A Zn atom (bonded to 5 O; 3.71 Å from the defect) at an O vacancy (charge +2; the missing O was bonded to 3 In and 1 Ga; nearest metals Ga at 2.0 Å, In at 2.3 Å, In at 2.4 Å, In at 2.9 Å and In at 3.5 Å) in a-In–Ga–Zn–O with cation ratio In:Ga:Zn = 10:1:1 was studied in DFT-r2SCAN (remark: not checked against measurements; a learned potential made the glass; includes a lasting rearrangement of the glass; without the cell's charged background, about 0.2 eV higher per unit of positive charge; with the core hole its sign may differ), where its initial-state Zn 1s binding-energy shift (relative to its element's mean in the defect-free film) equals 0.43 eV and its initial-state Zn 1s binding-energy shift (relative to the same atom without the defect) equals 0.30 eV.
Within DFT (LDA), Ca/Nb co-substituted Pca2₁ ZrO2 (Ca on 6.25% of cation sites, Nb on 12.5% of cation sites) (stress-free, one quasi-random Zr26Nb4Ca2O64 cell) (remark: not checked against measurements) is found to have a mean optical permittivity of 5.62.
Within BEEF-vdW + harmonic transition-state theory on rescaled rev-vdW-DF2 geometries and vibrations, indiffusion of atomic fluorine at the cobalt/silicon-terminated CoSi2(110) surface (1.2 F atoms/nm², from its most stable site on the surface to that up to 2.15 Å deep) (remark: not checked against measurements) is found to have a log10 of the rate constant in s⁻¹ (200 °C) of -34.1, a log10 of the rate constant in s⁻¹ (300 °C) of -26.0 and a log10 of the rate constant in s⁻¹ (400 °C) of -20.3.
Within r²SCAN+rVV10, an S atom (in F4S; bonded to 4 F) of reacted SF6 (split into F4S (on La) and 2 × F (on La)) on bare hexagonal La2O3(0001) surface (coverage 0.83 per nm²) (remark: other products may be lower) is found to have a shortest bond length S-F of 1.58 Å, a longest bond length S-F of 1.85 Å and a height above the adsorbate-free surface's top heavy atom of 2.7 Å.